We ran ωB97X-D3(BJ) on gaseous Cr(CO)4(CNMe)⁺ (quartet, cation of: tetracarbonyl(methyl isocyanide)chromium) (remark: a ground state's spin is unsure) and found that its Hirshfeld charge on the Cr atom is 0.32 e, its Hirshfeld charge on each carbonyl ligand is 0.10 e, its Hirshfeld charge on the methyl isocyanide ligand is 0.30 e, its Hirshfeld spin population on the Cr atom is 2.60, its Hirshfeld spin population on each carbonyl ligand is 0.07 and its Hirshfeld spin population on the methyl isocyanide ligand is 0.11.